crystal & space group & theory & theoretical energy band gap [eV] & experiment \\
\hline
tetragonal ordered Mg$_{0.5}$Hg$_{0.5}$Se & I$\bar{4}$2d & hybrid DFT (HSE06) & 1.69 & - \\
monoclinic SbS$_{2}$F$_{6}$ & P2$_{1}$/c & hybrid DFT (HSE06) & 3.29 & - \\
rhombohedral NbTiLa$_{2}$O$_{3}$N$_{3}$ & R3 & r2SCANh & 2.38 & - \\
rhombohedral TaZr$_{3}$S$_{8}$ & R$\bar{3}$m & r2SCAN+rVV10 & 0.00 & - \\
monoclinic Hf$_{3}$P$_{2}$S$_{3}$ & C2/m & r2SCAN+rVV10 & 0.00 & - \\
tetragonal NbLaBaO$_{5}$ & P4/nmm & DFT (r2SCAN) & 4.32 & - \\
rhombohedral Co$_{4}$Fe$_{3}$ & R3 & DFT (r2SCAN) & 0.00 & - \\
trigonal Sn$_{2}$HgAs$_{2}$ & P$\bar{3}$m1 & r2SCAN+rVV10 & 0.00 & - \\
monoclinic Ag$_{4}$K$_{2}$Te$_{3}$ & C2/m & hybrid DFT (HSE06) & 0.75 & - \\
trigonal AuGeNbO$_{5}$ & P3 & DFT (r2SCAN) & 0.19 & - \\
tetragonal PtNi$_{2}$O$_{4}$ & P4$_{1}$22 & r2SCAN+U & 1.85 & - \\
tetragonal Al$_{2}$O$_{3}$ & I4/m & DD-r2SCANH & 8.65 & Al2O3 (α, R-3c): band gap = 8.8 eV (300 K) \\
cubic Ga$_{5}$Ni$_{6}$Hf$_{2}$ & Pm$\bar{3}$ & DFT (r2SCAN) & 0.00 & - \\
monoclinic Cr$_{2}$Se$_{2}$S & C2/c & hybrid DFT (HSE06) & 0.69 & - \\
hexagonal Mg$_{19}$SbC$_{2}$ON$_{7}$S$_{2}$ & P6$_{3}$/mmc & hybrid DFT (HSE06) & 1.53 & - \\
YSAG (Al$_{3}$Sc$_{2}$Y$_{3}$O$_{12}$) & - & hybrid DFT (HSE06) & 6.11 & band gap = 6.0 eV (garnet, 298 K) \\